Calculated properties

At the PBE level, TaWS$_{4}$ in P$\bar{6}$m2, no. 187 (remark: doubtful: it includes the strain energy of another functional's geometry) shows a formation energy of -1.00 eV/atom.
According to SevenNet-0 (machine-learned potential), DyScTe$_{2}$ in R$\bar{3}$m, no. 166 has a shear modulus (Hill average) of 21.22 GPa, a Young's modulus (Hill average) of 56.91 GPa, an elastic constant C11 of 94.39 GPa, an elastic constant C12 of 35.37 GPa, an elastic constant C13 of 53.62 GPa and an elastic constant C33 of 64.68 GPa.
At the PBEsol level, L12 NbRu$_{3}$ (at a pressure of 5 GPa) shows a lattice constant a of 3.827 Å, a density of 11.74 g/cm³, a mean distance to the nearest neighbour of 2.706 Å, a shortest distance from Ru to its first shell of neighbours of 2.706 Å, a longest distance from Ru to its first shell of neighbours of 2.706 Å and a change in volume of -1.627 %.
According to PBEsol, cubic antiperovskite Sr$_{3}$NP has a formation energy of -0.85 eV/atom.
According to PBEsol, CrFeCo4Ge2 in R-3m (+2% biaxial strain in the (0001) plane) has a volume of 11.7 Å³/atom.
At the PET-OMat-S (machine-learned potential) level, ZrCrN$_{2}$ in P$\bar{6}$m2, no. 187 (remark: not the ground state; without LO-TO splitting) shows a highest zone-center phonon of 588 cm-1.
According to PBE, YHfCoNi in Pmc2$_{1}$, no. 26 (uniaxial strain ε = +0.8% along [100]) has a lattice constant a of 4.258 Å, a lattice constant b of 5.125 Å, a lattice constant c of 6.540 Å, a density of 8.959 g/cm³, a mean distance to the nearest neighbour of 2.619 Å and a shortest distance from Ni to its first shell of neighbours of 2.579 Å.
At the PET-OMAD-S (machine-learned potential) level, a sheet of SnTe2 shows a lowest optical phonon at the zone centre (negative if imaginary) of 73.77 cm⁻¹.
At the LDA level, ordered SnS$_{1.5}$Se$_{0.5}$ in P3m1, no. 156 (with the lattice vectors of W$_{2}$S$_{3}$Se) shows a density of states within about 0.2 eV of the Fermi level of 0.432 states/eV per atom.
According to MS2, LuNi2Si2 in I4/mmm (on the lattice of ScNi2Si2) has a density of states within about 0.2 eV of the Fermi level of 0.666 states/eV per atom.
At the PBEsol level, WN (tungsten mononitride) in P6$_{3}$mc, no. 186 shows a density of 14.18 g/cm³, a mean distance to the nearest neighbour of 1.991 Å, a lattice constant a of 2.886 Å, a lattice constant c of 6.424 Å and a mean distance from the W site to its 4 nearest neighbours of 2.047 Å. When WN (hexagonal, P-6m2) is measured, the density is 15940 kg/m³.
According to PBEsol, ordered Pd$_{2}$Ge$_{0.5}$Sn$_{0.5}$ in P$\bar{6}$m2, no. 187 has a density of states within about 0.2 eV of the Fermi level of 0.468 states/eV per atom.
At the LDA level, 2H beta-gallium selenide (+2.25% shear, axes [1$\bar{1}$00] and [0001]) shows an electron effective mass of 0.10 m_e. In the lab, unstrained GaSe (hexagonal, P63/mmc) shows an electron mass of 0.5 m_e (in the basal plane).
According to RPBE, Ba$_{2}$LiScO$_{4}$ in P4/mmm, no. 123 ((001) in-plane biaxial strain of +1%, no out-of-plane cell relaxation) has a hole mass (harmonic mean over directions) of 1.010 m_e.
According to r²SCAN, Sn$_{3}$STe$_{2}$ in P$\bar{3}$m1, no. 164 (P$\bar{3}$m1 site ordering, fraction of unlike pairs = 17%) (remark: doubtful: it includes the strain energy of another functional's geometry) has a formation energy of -0.29 eV/atom.
According to PBE+D3(BJ), TiBr4 in C2/c (-1.2% biaxial strain in the (001) plane) has a computed smallest direct gap of 1.725 eV.
According to PBE+D3(BJ), MgCdSn$_{2}$O$_{6}$ in R3, no. 146 (remark: doubtful: it includes the strain energy of another functional's geometry) has a formation energy of -1.74 eV/atom.
At the MS2 level, D019 Fe$_{3}$Sn (alternating spin-up and spin-down (0001) planes) (remark: doubtful: it includes the strain energy of another functional's geometry) shows an energy relative to the ferromagnetic start of 167.8 meV per Fe atom.
At the r²SCAN level, half-Heusler NbCoSb in F-43m (+0.8% biaxial strain in the (001) plane) (remark: doubtful: the average over energy may be far from the value at the Fermi level itself, and can even change the other way) shows a density of states within about 0.2 eV of the Fermi level of 1.450 states/eV per atom.
At the WC level, thenardite (sodium sulfate) in Fddd, no. 70 (+1.5% equibiaxial strain in (001)) shows an energy relative to the unstrained cell of 1.627 meV/atom and a mean in-plane stress, positive in tension of 1.306 GPa.
At the revPBE level, Li$_{4}$Au$_{2}$CdSn in R3m, no. 160 shows a density of states within about 0.2 eV of the Fermi level of 0.245 states/eV per atom.
According to rev-vdW-DF2, ZrBr$_{4}$ (zirconium tetrabromide) in P2/c, no. 13 (+3% equibiaxial strain in (001)) has an energy relative to the unstrained cell of 2.933 meV/atom and a mean in-plane stress, positive in tension of 0.480 GPa.
At the PBE level, AlGa$_{2}$P$_{3}$O$_{12}$ in C2, no. 5 (uniaxial strain ε = +2% along [010]) shows a lattice constant a of 8.686 Å, a lattice constant b of 5.123 Å, a lattice constant c of 11.16 Å, a density of 3.017 g/cm³, a mean distance to the nearest neighbour of 1.588 Å and a shortest distance from P to its first shell of neighbours of 1.538 Å.
According to PBEsol, AgNiAl$_{2}$ in P$\bar{6}$m2, no. 187 has a mean Fermi velocity of 7.161 10⁵ m/s.
According to r²SCAN, Ag2CuAl9 in P4/mmm has a computed band gap of 0.00 eV.
According to PBE+D3(BJ), MgGePAs in R3m, no. 160 (remark: doubtful) has a mean Fermi velocity of 3.184 10⁵ m/s.
At the PBE level, delafossite silver chromite in R$\bar{3}$m, no. 166 (remark: not the ground state) shows a largest spin moment on one atom of 2.416 μB.
At the PBE level, rock-salt VC in Fm-3m shows a density of 5.818 g/cm³, a mean distance to the nearest neighbour of 2.079 Å, a lattice constant a of 4.158 Å and a mean distance from the V site to its 6 nearest neighbours of 2.079 Å. As measured, it has a density of 5.8 g/cm³ (given as specific gravity) and a = 4.165 Å (B1).
According to PBEsol, ordered Sn$_{0.5}$Ge$_{0.25}$Si$_{0.25}$ in P3m1, no. 156 has a lowest optical phonon at the zone centre (negative if imaginary) of 40.23 cm⁻¹.
At the PBEsol level, MnPd in P4/mmm, no. 123 shows a density of states within about 0.4 eV of the Fermi level of 0.555 states/eV per atom and a largest spin moment on one atom of 3.525 μB. When MnPd (CuAuI type, P4/mmm) is measured, the ordered moment is 4.4 μB (for Mn, 298 K, neutron diffraction).
At the PBEsol level, ordered SnSe$_{0.5}$Te$_{0.5}$ in R$\bar{3}$m, no. 166 (with the lattice vectors of Ge$_{2}$SeTe) shows a mean distance to the nearest neighbour of 2.830 Å and a mean distance from the Sn site to its 6 nearest neighbours of 2.865 Å.
According to revPBE, Pt$_{3}$Co$_{2}$Ni in Cmmm, no. 65 (remark: doubtful: it includes the strain energy of another functional's geometry) has a formation energy of -0.06 eV/atom.